Computed values

When neutral Ge$_{Si}$ (site 2 of 2) in monoclinic SnGeSi$_2$O$_8$ in Pm (48-atom cell, from the pure elements) is calculated with r2SCAN (remark: doubtful), the defect formation enthalpy ΔH$_f$ is 2.89 eV. When a two-dimensional crystal of monoclinic MoSSe in Cm (4 layers) is calculated with LDA (remark: doubtful), the ionization potential is 5.38 eV. When monoclinic PbSnI$_4$ in P2/m is calculated with PBE+D3(BJ), the wavenumber of the lowest-lying optical phonon at the Brillouin zone centre (negative if imaginary) is 32.78 cm^-1. We ran PBEsol on the monoclinic Ca$_2$Si$_2$As$_3$Br$_3$(010) surface in Cm (8.2 Å film) and found that its EA is 4.25 eV. We ran LDA on CoNiSi4 in P4/mmm and found that its density of states within about 0.2 eV of the Fermi energy is 0.188 states/eV per atom. When trigonal TiCuAl$_3$ in P3m1 is calculated with PBEsol, the wavenumber of the lowest-lying optical phonon at the Brillouin zone centre (negative if imaginary) is 133.3 cm^-1. When the (10$\bar{1}$1) facet of rhombohedral Rb$_2$O (rubidium oxide) in R$\bar{3}$m (10.9 Å film) is calculated with PBE, the average nearest-neighbor distance is 2.719 angstrom, the slab thickness between the outermost nuclei is 9.526 angstrom and the smallest interatomic separation is 2.669 angstrom. When the orthorhombic HInO$_2$(100) surface in Pmn2$_1$ (8.2 Å film) is calculated with PBEsol, the ionization potential is 6.26 eV. We ran LDA on the rock-salt silicon carbide(001) surface in Fm$\bar{3}$m (4.1 Å film) and found that its work function φ is 4.87 eV. As measured, SiC (phase not stated) has a work function of 3.5 eV (thermionic emission). When neutral v$_{B}$ (site 1 of 6) in monoclinic B$_3$N$_2$P in Cm (36-atom cell) is calculated with WC, the theoretical largest gap near E$_F$ is 0.233 eV and the theoretical electronic gap between occupied and empty levels is 0.000 eV. When the cubic Mg$_2$CeLa(110) surface in Fm$\bar{3}$m (5.4 Å film) is calculated with PBEsol, the work function φ is 3.46 eV. We ran MACE-MPA-0 (machine-learned potential) on neutral Al$_{i}$ in hexagonal InAl$_3$C$_3$ in P$\bar{6}$m2 (28-atom cell, from the pure elements) and found that its defect formation enthalpy ΔH$_f$ is -0.41 eV. We ran PBE on the (10$\bar{1}$0) facet of GaN (gallium nitride) (8.4 Å film) and found that its ionization potential is 5.64 eV. In experiments on GaN (P63mc), the ionisation energy is 7.5 eV (p-type; sum of electron affinity and band gap). We ran r2SCAN on the tetragonal barium peroxide(001) surface (10.1 Å film) and found that its EA is 1.76 eV. When a sheet of MnOF in Pnma (1 layer) is calculated with rev-vdW-DF2, the density of states within about 0.2 eV of the Fermi energy is 0.242 states/eV per atom, the spin polarisation of the electronic states near the Fermi level is 100 % and the maximum local spin moment is 3.697 μB. We ran PBEsol on the (001) facet of argutite (germanium dioxide) (4.3 Å film) and found that its EA is 6.34 eV. When the trigonal CsRbTiF$_6$(11$\bar{2}$0) surface in P3m1 (12.1 Å film) is calculated with PBE (remark: doubtful: it includes the strain energy of another functional's geometry), the specific surface energy is 0.25 J/m^2. We ran PBEsol on neutral N$_{i}$ in trigonal ZrTi$_2$N$_3$ in P$\bar{3}$m1 (24-atom cell) and found that its maximum displacement of a host atom from its unrelaxed position is 0.642 angstrom. When a sheet of WMoTe4 in Pmma (2 layers) is calculated with LDA (VWN) (remark: doubtful), the orientationally averaged effective hole mass (harmonic average) is 0.549 m_e. When monoclinic Pt$_2$LiAg$_3$H$_4$ in C2 is calculated with PBEsol, the nearest-neighbor distance averaged over Ag atoms is 1.911 angstrom. We ran LDA on SrCaPt6O8 in Pm-3 (remark: doubtful: it includes the strain energy of another functional's geometry) and found that its enthalpy of mixing ΔH$_{mix}$ from the Pm$\bar{3}$n end members CaPt$_3$O$_4$ and SrPt$_3$O$_4$ is -7.191 meV/atom. When tetragonal Sr$_2$ZrTiO$_6$ in I4/m is calculated with r2SCAN+rVV10 (remark: doubtful: it includes the strain energy of another functional's geometry), the enthalpy of mixing ΔH$_{mix}$ from the I4/mcm end members SrTiO$_3$ and SrZrO$_3$ is 8.261 meV/atom. When Br$_{S}$ in a sheet of WS$_2$ (tungsten disulfide) (1 in 24) is calculated with PBE (remark: doubtful), the substitutional energy is 2.09 eV. We ran SCAN on the (100) surface of Si2CGe in P-4m2 (12.2 Å film) and found that its density of states within about 0.2 eV of the Fermi energy is 0.125 states/eV per atom. When rhombohedral Ga$_2$AlInS$_6$ in R3 is calculated with PET-MAD-S 1.6 (machine-learned potential), the cell volume per atom is 18.9 Å^3/atom. We ran PBEsol on Fe$_{Mn}$ in manganese aluminum boride MAB phase (1 in 10) and found that its density of states within about 0.4 eV of the Fermi energy is 0.568 states/eV per atom, its spin polarisation of the electronic states near the Fermi level is 17.70 %, its net spin magnetic moment per cell is 4.722 μB and its maximum local spin moment is 1.204 μB. When rhombohedral In$_2$Ga$_2$AlSb$_5$ in R3m is calculated with r2SCAN, the a-axis lattice constant is 4.465 angstrom, the length of lattice vector c is 54.76 angstrom, the mass per unit volume is 5.296 g cm⁻³, the average nearest-neighbor distance is 2.705 angstrom and the smallest interatomic separation is 2.652 angstrom. When monoclinic KNbO$_3$ (potassium niobate) in Pm (under +2.25% of biaxial strain in the (001) plane) is calculated with LDA, the theoretical largest gap near E$_F$ is 1.609 eV and the theoretical electronic gap between occupied and empty levels is 1.609 eV. We ran WC on the trigonal AuCuSn$_2$(10$\bar{1}$0) surface in P$\bar{3}$m1 (3.7 Å film) and found that its density of states within about 0.2 eV of the Fermi energy is 0.567 states/eV per atom. We ran LDA on a (11$\bar{2}$0) thin film of Al$_2$CTe (about 7 Å thick (on the ordered crystal's own axes), with S for the outermost Te) and found that its ionization potential is 5.14 eV. When neutral v$_{B}$ (next to 6 B) in rhombohedral B$_6$P (boron subphosphide) in R$\bar{3}$m (28-atom cell, P-rich) is calculated with PBEsol (remark: doubtful: it includes the strain energy of another functional's geometry), the defect formation enthalpy ΔH$_f$ is 4.62 eV. We ran PBEsol on rhombohedral In$_3$GaO$_6$ in R3 and found that its average high-frequency dielectric constant is 4.964 and its static refractive index n(0) averaged over directions is 2.228.